Simulation summary

1. Nd2(C2O4)3·6H2O(01-1) surface [P-1], terminated by a half-occupied layer of C2H4 over O, from the bulk band edges: HSE06 (remark: 4f levels left out) E_vac − E_VBM 6.7 eV
2. SrBi2O6 [P63/mcm], (10-12) surface, ending in O over O and Bi, from the bulk band edges: HSE06 E_vac − E_VBM 8.3 eV
3. CaMgGe2O6 [C2/c], (001) surface, ending in O over O, O and Ge, from the bulk band edges: r²SCAN E_vac − E_VBM 6.5 eV
4. TlNaK2O3(010) surface [P21/c], terminated by K over K and NaTlO, from the bulk band edges: HSE06 E_vac − E_VBM 4.7 eV
5. GaCrB2O6(01-12) surface [R-3], terminated by a half-occupied layer of O over a half-occupied layer of B2O2, a half-occupied layer of O and GaCr, from the bulk band edges: HSE06 E_vac − E_VBM 9.2 eV
6. cubic thorium pyrophosphate(210) surface, terminated by a half-occupied layer of ThO over O, from the bulk band edges: r²SCAN E_vac − E_VBM 7.8 eV
7. Sn9TiO20(010) surface [C2/m], terminated by 5 O over TiSn9O10, from the bulk band edges: r²SCAN E_vac − E_VBM 8.1 eV
8. TiZrCa2Ge2O10(10-1) surface [P-1], terminated by O over Ti, from the bulk band edges: r²SCAN E_vac − E_VBM 7.1 eV
9. Pb2(SO4)F2 (lead fluoride sulfate) [C2/c], (20-1) surface plane, terminated by O2F over Pb, from the bulk band edges: HSE06 E_vac − E_VBM 7.1 eV
10. BeCd2O3(100) surface [Cmc21], terminated by O over Cd, from the bulk band edges: HSE06 E_vac − E_VBM 6.3 eV
11. GaMg2AgTe4(101) surface [I-42m], terminated by a half-occupied layer of Ag over Te, from the bulk band edges: r2SCAN+rVV10 E_vac − E_VBM 5.5 eV
12. Y3TaO7 [C2221], (011) surface, ending in 2 O over O, from the bulk band edges: HSE06 E_vac − E_VBM 7.3 eV
13. KLiYF5 (KLYF) [P21/c], (010) surface plane, terminated by Li over F, F, K, F, F and F, from the bulk band edges: r²SCAN E_vac − E_VBM 7.8 eV
14. ZnBaAsF(101) surface [P4/nmm], terminated by Ba over ZnF, from the bulk band edges: r²SCAN E_vac − E_VBM 2.4 eV
15. ordered Mg0.5Zn0.5Se(122) surface [Pmn21], terminated by MgZnSe2 over MgZnSe2, from the bulk band edges: HSE06 E_vac − E_VBM 6.5 eV
16. NaRbO(101) surface [P4/nmm], terminated by Rb over Na, from the bulk band edges: HSE06 E_vac − E_VBM 2.5 eV
17. HgAg2GeS4(101) surface [I-42m], terminated by a half-occupied layer of Hg over S, from the bulk band edges: HSE06 E_vac − E_VBM 6.0 eV
18. NiLa2O3F2(110) surface [Cccm], terminated by F over Ni, from the bulk band edges: HSE06 E_vac − E_VBM 5.8 eV
19. Fe2Ba3Ge4O14(100) surface [C2], terminated by a half-occupied layer of BaFe2 over 2 O, from the bulk band edges: HSE06 E_vac − E_VBM 5.1 eV
20. Zn2OSe(101) surface [I-42d], terminated by a half-occupied layer of Zn over Se, from the bulk band edges: r²SCAN E_vac − E_VBM 6.0 eV
21. h-boron nitride(0001) surface, terminated by BN over BN, from the bulk band edges: r2SCAN+rVV10 E_vac − E_VBM 6.1 eV
22. PbFCl-type gadolinium oxychloride(001) surface, terminated by Cl over Gd, from the bulk band edges: r²SCAN E_vac − E_VBM 7.6 eV
23. Gd2ZnS2O14Te2(001) surface [P-1], terminated by a half-occupied layer of Zn over O, from the bulk band edges: HSE06 E_vac − E_VBM 7.5 eV
24. SbO5As(010) surface [P212121], terminated by O over OAs, a half-occupied layer of O, O, Sb, O and O, from the bulk band edges: HSE06 E_vac − E_VBM 12.8 eV
25. GeF2 (germanium difluoride) [Pnma], (110) surface plane, terminated by Ge over F, from the bulk band edges: HSE06 E_vac − E_VBM 7.6 eV
26. Bi2TmO4Br(001) surface [P4/mmm], terminated by a half-occupied layer of Br over Bi, from the bulk band edges: r²SCAN (remark: 4f levels left out) E_vac − E_VBM 7.0 eV
27. FeBaF4(010) surface [Cmc21], terminated by F over F and Ba, from the bulk band edges: r2SCAN+U E_vac − E_VBM 5.1 eV
28. CuAg2F4(111) surface [Cmmm], terminated by a half-occupied layer of Ag over F, from the bulk band edges: HSE06 E_vac − E_VBM 7.4 eV
29. ZnCdTeSe(20-1) surface [Cc], terminated by ZnTe over CdSe, from the bulk band edges: HSE06 E_vac − E_VBM 5.9 eV
30. ZnCu2SiTe2Se2(001) surface [C2], terminated by a half-occupied layer of Zn over Te, from the bulk band edges: HSE06 E_vac − E_VBM 5.4 eV
31. scheelite-type strontium molybdate(101) surface [I41/a], terminated by Sr over O, from the bulk band edges: HSE06 E_vac − E_VBM 6.8 eV
32. YSr2SbO6(11-20) surface [R-3], terminated by O over O and O, from the bulk band edges: HSE06 E_vac − E_VBM 7.2 eV